| compound | symmetry | case | method | surface energy [J/m²] |
|---|---|---|---|---|
| Mg₈Ir₂Au(010) | C2/m | top layer Mg₈Ir₂Au, then Mg₈Ir₂Au | r2SCAN | 1.12 |
| C₂₂H₃₄Co₂N₂O₂₀(100) | P-1 | top layer O (out of CO), then half a layer of H, CO, O, half a layer of H, H, C (out of CO) and C | r2SCAN+rVV10 | 0.34 |
| Sr₅CaSe₆(10-1) | C2/m | top layer Sr₅CaSe₆, then Sr₅CaSe₆ | r2SCAN+rVV10 | 0.52 |
| Mg₄In₂N(001) | I4₁/amd | top layer In, then Mg | r2SCAN | 0.97 |
| DyP₅(10-1) | P2₁/m | top layer P, then DyP₂ | r2SCAN | 0.80 |
| TbNi₂B₂(11-1) | C2/c | top layer Tb, then Ni | r2SCAN | 1.81 |
| NiMnSe₂(10-12) | P-3m1 | top layer Se, then NiMn | r2SCAN | 0.61 |
| anticotunnite Mg₂Si(101) | - | top layer MgSi, then Mg | r2SCAN | 0.94 |